Computed values

MgTiTeO<sub>6</sub> (P312) by DFT (r2SCAN) → bulk modulus 130 GPa